β-Ga2O3 (C2/m) with 4.17% Re occupancy of the Ga sublattice (N_Re = 1.6×10²¹ cm⁻³), charge-neutral periodic doping, site bonded to 6 oxygen atoms, cell fixed to the undoped r2SCAN lattice, dopant site symmetry m, no spin-orbit interaction | r2SCAN meta-GGA (remark: not checked against measurements; dopant states pin the Fermi level, so the carrier count is an estimate) | electron Fermi energy (E_F − E_c) from the unperturbed host band structure at the same carrier concentration: 0.598 eV | g(E_F) of the undoped host in the rigid-band model at equal electron concentration: 1e+21 per eV per cm³
S-substituted InSb (F-43m, 3.12% S occupancy on the Sb site, 4.5×10²⁰ cm⁻³), periodically repeated neutral impurity, at the pure host's r2SCAN+rVV10 lattice constants, SOC not included | TASK on r2SCAN geometries (remark: not checked against measurements; the Fermi level is uncertain; the sampled k-points may miss some valleys) | Fermi energy measured from the bottom of the conduction band: 1.076 eV
Te_P-doped InAlP2 (P-4m2) at 6.25% site fraction, 1.4×10²¹ Te/cm³, ordered alloy supercell, periodic charge-neutral doping, pristine r2SCAN lattice constants, SOC not included | r2SCAN meta-GGA (remark: not checked against measurements; the sampled k-points may miss some valleys) | Fermi energy above the conduction band edge for jellium doping of the pure host to the same electron density: 0.383 eV
α-Ga2O3 (R-3c) with Ce on 6.25% of the Ga sites (2.6×10²¹ cm⁻³), periodic array of neutral dopants, at the undoped r2SCAN lattice, no spin-orbit coupling | LAK on r2SCAN geometries (remark: not checked against measurements; dopant states pin the Fermi level, so the carrier count is an estimate) | electron Fermi energy (E_F − E_c) from the unperturbed host band structure at the same carrier concentration: 0.187 eV | g(E_F) of the undoped host in the rigid-band model at equal electron concentration: 4.3e+20 per eV per cm³
anatase TiO2 (I41/amd) doped with H on 1.56% of the O sites (9.1×10²⁰ cm⁻³), neutral dopants on a regular lattice, r2SCAN cell of the dopant-free crystal, SOC off | TASK on r2SCAN geometries (remark: not checked against measurements) | Fermi energy above the conduction band edge for jellium doping of the pure host to the same electron density: 0.303 eV
Ta-doped Zn2SnO4 (P4122) with 6.25% of the Sn sites substituted (7.7×10²⁰ cm⁻³), neutral dopants on a regular lattice, r2SCAN cell of the dopant-free crystal, SOC off | LAK on r2SCAN geometries (remark: not checked against measurements) | Fermi energy measured from the bottom of the conduction band: 0.920 eV
CdTe (F-43m) with Al on 3.12% of the Cd sites (4.5×10²⁰ cm⁻³), periodic array of neutral dopants, at the undoped r2SCAN+rVV10 lattice, no spin-orbit coupling | TASK on r2SCAN geometries (remark: not checked against measurements) | electron Fermi energy (E_F − E_c) from the unperturbed host band structure at the same carrier concentration: 0.881 eV | g(E_F) of the undoped host in the rigid-band model at equal electron concentration: 1.6e+21 per eV per cm³
In2O3 (Ia-3) with Se on 6.25% of the In sites (1.9×10²¹ cm⁻³), periodic array of neutral dopants, site beside 6 O, at the undoped r2SCAN lattice, site symmetry 1, no spin-orbit coupling | LAK on r2SCAN geometries (remark: not checked against measurements; another form is close in energy, and other methods may prefer it) | Fermi energy above the conduction band edge for jellium doping of the pure host to the same electron density: 1.660 eV
AlSb (F-43m) with Se on 6.25% of the Sb sites (1.1×10²¹ cm⁻³), periodic array of neutral dopants, at the undoped r2SCAN+rVV10 lattice, no spin-orbit coupling | TASK on r2SCAN geometries (remark: not checked against measurements) | electron Fermi energy (E_F − E_c) from the unperturbed host band structure at the same carrier concentration: 0.289 eV | g(E_F) of the undoped host in the rigid-band model at equal electron concentration: 6e+21 per eV per cm³
wz-CdSe (P6_3mc) with 2.78% In substitution on the Cd sublattice, 4.9×10²⁰ cm⁻³, periodically repeated neutral impurity, at the pure host's r2SCAN+rVV10 lattice constants, SOC not included | LAK on r2SCAN geometries (remark: not checked against measurements) | Fermi energy measured from the bottom of the conduction band: 0.965 eV
InGaZnO4 (R3m) with Ta on 11.1% of the Zn sites (1.4×10²¹ cm⁻³), crystal with Ga and Zn in separate layers, periodic array of neutral dopants, at the undoped r2SCAN lattice, site symmetry m, no spin-orbit coupling | HSE06 on r2SCAN geometries (remark: not checked against measurements; another form is close in energy, and other methods may prefer it) | electron Fermi energy (E_F − E_c) from the unperturbed host band structure at the same carrier concentration: 1.896 eV | g(E_F) of the undoped host in the rigid-band model at equal electron concentration: 3e+21 per eV per cm³
BP (F-43m) with Si on 1.56% of the B sites (6.7×10²⁰ cm⁻³), periodic array of neutral dopants, at the undoped r2SCAN lattice, no spin-orbit coupling | TASK on r2SCAN geometries (remark: not checked against measurements) | Fermi energy above the conduction band edge for jellium doping of the pure host to the same electron density: 0.199 eV
Te-substituted InSb (F-43m, 3.12% Te occupancy on the Sb site, 4.5×10²⁰ cm⁻³), periodically repeated neutral impurity, at the pure host's r2SCAN+rVV10 lattice constants, SOC not included | TASK on r2SCAN geometries (remark: not checked against measurements) | electron Fermi energy (E_F − E_c) from the unperturbed host band structure at the same carrier concentration: 0.994 eV | g(E_F) of the undoped host in the rigid-band model at equal electron concentration: 2.8e+21 per eV per cm³
Sn-substituted InSb (F-43m, 3.12% Sn occupancy on the In site, 4.5×10²⁰ cm⁻³), periodically repeated neutral impurity, at the pure host's r2SCAN+rVV10 lattice constants, SOC not included | HSE06 on r2SCAN geometries (remark: not checked against measurements; the Fermi level is uncertain; the sampled k-points may miss some valleys) | Fermi energy measured from the bottom of the conduction band: 1.007 eV
MgZnO2 (Pmc21) with 6.25% of the Mg sites occupied by Al (1.3×10²¹ cm⁻³), ordered alloy supercell, periodic charge-neutral doping, pristine r2SCAN lattice constants, SOC not included | TASK on r2SCAN geometries (remark: not checked against measurements) | Fermi energy above the conduction band edge for jellium doping of the pure host to the same electron density: 1.032 eV
Zn2SnO4 (P4122) with Al at 3.1×10²¹ cm⁻³ on 12.5% of Zn sites, periodic neutral impurity centers, 6 O in the first coordination shell, pristine r2SCAN lattice vectors, non-SOC calculation | TASK on r2SCAN geometries (remark: not checked against measurements) | Fermi energy measured from the bottom of the conduction band: 1.742 eV